compound & space group & case & functional & remark & result & measured \\
\hline
SnSiS$_{4}$ & P2, monoclinic & - & TPSS & doubtful & directionally averaged hole effective mass (harmonic mean) 1.470 m₀ & - \\
L10 MnGa & P4/mmm, tetragonal & at 6 gigapascals & r2SCAN & - & lowest ω$_{opt}$(Γ) (< 0 if imaginary) 203.6 1/cm & - \\
Li$_{2}$TaNbO$_{6}$ & P4/m, tetragonal & - & PET-OMAD-S (machine-learned potential) & - & lowest ω$_{opt}$(Γ) (< 0 if imaginary) -179.3 1/cm & - \\
quartz-type germanium oxide & - & - & revPBE & - & calculated band gap 3.53 eV & band gap = 6.6 eV (hexagonal, quartz type) \\